| Compound | Symmetry | System | Theory | Remark | E_int of the pair (< 0 for attraction) [eV] |
|---|---|---|---|---|---|
| Ti4MoRh11 | Ama2 | long dopant–dopant distance | HSE12s | doubtful: it includes the strain energy of another functional's geometry | 0.373 |